Ti [P63/mmc, #194], freestanding NW (wire axis ∥ [0001], D = 0.79 nm), 13 atoms per repeat, 300 K, current along the wire
functional: DFT-r2SCAN
remark: not checked against measurements; partly reconstructed from the ideal cut; a lower magnetic state may have been missed; magnetic here, unlike the bulk, perhaps spuriously
ballistic-limit conductance (chemical potential shift Δμ = -0.2 eV): 2.97 G₀
ballistic-limit conductance (chemical potential shift Δμ = -0.1 eV): 2.99 G₀
ballistic-limit conductance (chemical potential shift Δμ = +0.1 eV): 1.91 G₀
ballistic-limit conductance (chemical potential shift Δμ = +0.2 eV): 2.54 G₀

polar Pca2₁ HfO2 with cation-site fractions of 6.25% Mg and 12.5% Nb, stress-free, one quasi-random Hf26Nb4Mg2O64 cell, single domain, axis 1 the long one and 3 along the polarization as counted from fluorite
functional: r2SCAN+rVV10
remark: not checked against measurements
piezoelectric coefficient d33: -1.9 pm/V
piezoelectric coefficient d31: -4.7 pm/V
piezoelectric coefficient d32: -2.0 pm/V
piezoelectric coefficient d15: -3.3 pm/V
piezoelectric coefficient d24: 7.3 pm/V
clamped-film piezoelectric coefficient d33,f along c: -3.76 pm/V

initially adsorbate-free Mo(110) slab with H added at an areal density of 7.2 nm⁻², recoil ejection of H from the surface, kick along the outward normal to the H atom, which has 3 H-Mo bonds to the surface and is outermost, 0.84 nm² cell at 0 K, one trajectory after a recoil of 3.318 eV
functional: r2SCAN molecular dynamics
magnetization integrated over the atomic spheres of the H at 2.19 fs: 0.00 Bohr magnetons
magnetization integrated over the atomic spheres of the H at 4.73 fs: 0.00 Bohr magnetons
magnetization integrated over the atomic spheres of the H at 7.45 fs: 0.00 Bohr magnetons
magnetization integrated over the atomic spheres of the H at 12.22 fs: 0.31 Bohr magnetons
magnetization integrated over the atomic spheres of the H at 19.29 fs: 0.35 Bohr magnetons

gaseous V(NtBu)F3, name: (tert-butylimido)trifluorovanadium
functional: B2GP-PLYP-D3(BJ)//ωB97X-D3(BJ)
remark: not checked against measurements; the double hybrid and the other functionals disagree; the ion is at best metastable
AIE: 11.32 eV

diffusion of the interstitial N along the coincidence interface of RuAl(110) with Ti-terminated TiN(111), matched at 13:21 surface cells, rotated by 11.3°, TiN strained by 1.7% and -1.2%
functional: DFT-PBEsol
remark: the same calculation in r2SCAN missed its lab check; an idealized interface
migration barrier E_m, [001] direction: 2.36 eV
migration barrier E_m, [1-10] direction: 2.36 eV
migration barrier along the easiest direction, referenced to bulk: 0.57 eV
migration barrier in the easiest direction minus the bulk's, plus the segregation energy: -1.77 eV

first transition state in the aqueous cleavage of the Si-H bond of Si-H on the dimer of a nine-atom cage cut from Si(100) and capped with H (a cluster model of silicon) by HF2⁻ with NH4⁺, 3 further explicit waters, etchant at 1 mol/L, its parts already together, associative path; at this point: Si-F forms and 2 H transfers
functional: ωB97M-V/SMD//B3LYP-D4
remark: the vibrations don't confirm a saddle
Wiberg bond order (WBO) of the silicon–hydrogen bond to the leaving group: 0.89
net atomic charge of the silicon centre from intrinsic atomic orbitals: 0.47 e
IAO atomic charge on the departing H atom: -0.16 e
bond order (Wiberg) of the nascent Si–F bond: 0.33

a Ge dangling bond (backed by three Ge) near the interface of GeO2 on Ge(001), 1.5 Å into the Ge from interface 2, total charge 0, reaction: Ge-H → H in one of that atom's back bonds
functional: RPBE
remark: one path at one site in one model; not checked against measurements
forward activation energy: 1.17 eV
reverse barrier: 0.28 eV
ΔE = E_final − E_initial: 0.90 eV

reaction Ru(EtCp)(dmpd)* → Ru(CH3C(CH)CHC(CH2)CH3)(EtCp)* + H* on Ru(0001) precovered with 7.5 CO per nm², 1.59 nm² cell, dmpd: 2,4-dimethylpentadienyl
functional: harmonic transition-state theory on r2SCAN+rVV10//rev-vdW-DF2
remark: the same calculation in rev-vdW-DF2 missed its lab check on clean surfaces' barriers; may be too fast, as any rise to the separated fragments isn't counted
log10(k_f/s⁻¹) at 200 °C: 8.6
log10(k_f/s⁻¹) at 300 °C: 9.4
log10(k_f/s⁻¹) at 400 °C: 10.0

Zn2SnO4 (P4122) with Mo on 12.5% of the Zn sites (3.1×10²¹ cm⁻³), periodic array of neutral dopants, site beside 6 O, at the undoped r2SCAN lattice, no spin-orbit coupling
functional: LAK on r2SCAN geometries
remark: not checked against measurements
rigid-band E_F − E_CBM of the pure host at equal electron concentration: 1.902 eV
rigid-band DOS at E_F of the host at the same n-type carrier concentration: 3.5e+21 per eV per cm³

AlH(CH3O) adsorbed on Al-terminated D023-ZrAl3(110)
functional: optB88-vdW//rev-vdW-DF2
remark: the same calculation in rev-vdW-DF2 missed its lab check
E_f (vs. Al(s), CH4(g), H2O(g), H2(g)): -1.05 eV

indium zinc oxide (amorphous, 1 In per 5 Zn), O atom (bonded to 4 Zn; 2.71 Å from the defect) at interstitial H (charge +1; as a hydroxyl; nearest metals Zn at 2.2 Å, Zn at 2.4 Å, Zn at 2.6 Å, Zn at 2.7 Å and In at 2.8 Å)
functional: DFT-r2SCAN
remark: such values missed their lab check; a learned potential made the glass
nuclear quadrupole coupling constant C_Q of ¹⁷O: -2.78 MHz
quadrupolar asymmetry parameter η_Q: 0.89

pristine p(2×2)-reconstructed Ge(100) with buckled dimers, surface Ge atom (bonded to 3 Ge, and to O of the adsorbate; 0.6 Å below the adsorbate-free surface's top heavy atom) beside intact adsorbed Si(OEt)4, coverage 0.78 per nm²
functional: r2SCAN+rVV10
Ge-Ge bond length (min): 2.47 Å
Ge-Ge bond length (max): 2.57 Å
bond length between surface Ge and adsorbate O: 2.11 Å